Calculated properties

Compound	Case	Theory	Remark	Result
pristine Cu(111)	reaction [C8H17O3P]H* + HfCl4 → [C8H17O3P]HfCl3* + HCl at a full inhibitor layer of octylphosphonic acid (bound by OctPO3H2 → PC8H18O3* + ½ H2; 5.4 per nm²), less one molecule per cell,, 1.48 nm² slab cell, gas phase at 10 Pa	transition-state theory on r²SCAN+rVV10	not checked against measurements; from a constrained structure, not a true saddle; the reference layer relaxed to a lower form; the top may be a constrained point on the way into the layer; with estimated vibrations	activation energy for reaction out of the adsorbed state from the Arrhenius equation at 250 °C 1.09 eV; log10 of the pre-exponential factor for the reaction from the adsorbed state in s⁻¹ at 250 °C 12.1; log10 of the forward rate constant from the adsorbed state (s⁻¹) at 250 °C 1.5; lg of the reactive collision probability at the surface at 250 °C -12.7
a-HfO<sub>2</sub> slab with 6.7 surface OH per nm²	reaction O-H* + HfCl4 → O-HfCl3* + HCl at a full inhibitor layer of benzoic acid (bound by PhCOOH + OH* → C7H5O2* + H2O; 5.0 per nm²), slab cell with a surface area of 1.19 nm²	rev-vdW-DF2//r²SCAN+rVV10	not checked against measurements; from a constrained structure, not a true saddle; one patch of a glass that a learned potential made	ΔE<sub>TS</sub> (vs. separated reactants) 3.88 eV; activation barrier from the adsorbed state 4.26 eV; ΔE<sub>TS</sub> = E<sub>TS</sub>(with inhibitor) − E<sub>TS</sub>(without inhibitor), best site on each surface 5.19 eV